First-principles data

With LDA, we obtain for trigonal YSc2S3 (11-20) (space group P-3m1, no. 164) (3.7 Å thick film) (remark: doubtful: it includes the strain energy of another functional's geometry) a surface formation energy of 1.33 J/m2. With PET-MAD-S 1.6 (machine-learned potential), we obtain for rhombohedral Ta7Rh6 (10-11) (space group R-3m, no. 166) (13.3 Å thick film) a surface formation energy of 2.90 J/m2. Calculations on monoclinic Zr2CoGe2 (010) (space group C2/m, no. 12) (3.9 Å thick film) with r²SCAN+rVV10 yield a surface formation energy of 2.29 J/m2. With GGA-PBEsol, we obtain for tetragonal Sc3Ir2Ni (101) (space group P4/mmm, no. 123) (12.0 Å thick film) a surface formation energy of 2.25 J/m2. With GGA-PBEsol, we obtain for tetragonal Mg2IrSi2 (100) (space group P4/mbm, no. 127) (6.2 Å thick film) a surface formation energy of 1.57 J/m2. Calculations on the (001) surface of RhPtPd4 (space group C2/m) (4.2 Å film) with HSE12 (remark: doubtful: it includes the strain energy of another functional's geometry) yield a surface formation energy of 1.55 J/m2. With GGA-PBEsol, we obtain for tetragonal CsNaTe (100) (space group P4/nmm, no. 129) (5.2 Å thick film) a surface formation energy of 0.23 J/m2. With MACE-MPA-0 (machine-learned potential), we obtain for tetragonal Hf2Zr2NbN5 (110) (space group I4mm, no. 107) (4.5 Å thick film) a surface formation energy of 1.32 J/m2. With GGA-PBEsol, we obtain for the (001) surface of CdZrF6 (space group Fm-3m) (4.2 Å film) a surface formation energy of 0.33 J/m2. Calculations on the (110) surface of MgCu2SnSe4 (space group Pmn21) (10.6 Å film) with r²SCAN yield a surface formation energy of 0.30 J/m2. With GGA-PBEsol, we obtain for the (11-20) surface of In4PSb3 (space group R3m) (11.2 Å film) a surface formation energy of 0.42 J/m2. With HSE, we obtain for the (100) surface of Au2CuSn3 (space group C2/m) (13.0 Å film) (remark: doubtful: it includes the strain energy of another functional's geometry) a surface formation energy of 0.82 J/m2. With r²SCAN, we obtain for tetragonal NbRu5Si4 (110) (space group P4/mmm, no. 123) (4.1 Å thick film) a surface formation energy of 2.12 J/m2. With r²SCAN+SOC, we obtain for cubic Ca2HgSn (110) (space group Fm-3m, no. 225) (8.0 Å thick film) a surface formation energy of 0.69 J/m2. Calculations on the (10-10) surface of MgAgCl3 (space group P-31m) (11.4 Å film) with N12 (remark: doubtful: it includes the strain energy of another functional's geometry) yield a surface formation energy of 0.12 J/m2. Calculations on tetragonal W4Ir5Zn (110) (space group P4/mmm, no. 123) (7.8 Å thick film) with GGA-PBEsol yield a surface formation energy of 3.57 J/m2. Calculations on half-Heusler HfRuSb (110) (4.4 Å thick film) with PET-OMat-S (machine-learned potential) yield a surface formation energy of 1.29 J/m2. With PET-MAD-S 1.6 (machine-learned potential), we obtain for tetragonal TiWN (110) (space group I4_1md, no. 109) (4.5 Å thick film) a surface formation energy of 3.17 J/m2. Calculations on the (101) surface of ErAu4 (space group I4/m) (3.5 Å film) with PET-OMat-S (machine-learned potential) yield a surface formation energy of 1.00 J/m2. Calculations on monoclinic K2RuBr6 (001) (space group C2/m, no. 12) (11.8 Å thick film) with r²SCAN yield a surface formation energy of 0.09 J/m2. Calculations on trigonal YScPd2Ga2 (11-20) (space group P-3m1, no. 164) (8.8 Å thick film) with PET-OMAD-S (machine-learned potential) yield a surface formation energy of 1.53 J/m2. With r²SCAN+SOC, we obtain for orthorhombic Ag2In (001) (space group Cmcm, no. 63) (7.2 Å thick film) (remark: doubtful: it includes the strain energy of another functional's geometry) a surface formation energy of 0.69 J/m2. With GGA-PBEsol, we obtain for orthorhombic Rh5In6 (001) (space group Immm, no. 71) (13.6 Å thick film) a surface formation energy of 1.21 J/m2. With r²SCAN, we obtain for rhombohedral SrAu3 (11-20) (space group R-3m, no. 166) (7.0 Å thick film) a surface formation energy of 0.78 J/m2.